{"compound": "CdP₂(010)/Sc₂O₃(100) junction", "method": "r2SCAN+rVV10", "work of separation (WoS) [J/m2]": 1.21, "shortest interatomic distance across the interface [Å]": 2.21, "interface dipole [eV]": 1.26}
{"compound": "PbS(100)/orthorhombic perovskite BaTiO₃(100) junction", "method": "r2SCAN+rVV10", "work of separation (WoS) [J/m2]": 1.41, "shortest interatomic distance across the interface [Å]": 2.57, "interface dipole [eV]": -0.54}
{"compound": "Pd-terminated PdCoO₂(0001) with a Tl(0001) overlayer", "method": "r2SCAN+rVV10", "interfacial cleavage energy [J/m2]": 3.10, "W_adh (upper limit 2 × metal surface energy) [J/m2]": 0.94, "Young contact angle θ_Y [degrees]": 0, "metal–substrate distance [Å]": 2.20}
{"compound": "I-42d CdSnP2(100) on Pnnm FeAs2(101)", "method": "r2SCAN+rVV10", "work of separation (WoS) [J/m2]": 1.55, "shortest interatomic distance across the interface [Å]": 2.21, "interface dipole [eV]": 0.05}